Calculated properties

At the kinetic Monte Carlo on the mean of r²SCAN and BEEF-vdW level, oxygen on Co(0001), after 10 L of O2 at 300 K (remark: a bulk oxide is more stable) shows an atomic oxygen coverage Θ of 0.34 ML.
At the kinetic Monte Carlo on BEEF-vdW (VASP) level, the oxygen adlayer formed by 14 langmuirs of O₂ at 400 K on Ru(0001) strained by +2% shows an atomic oxygen coverage Θ of 0.68 ML.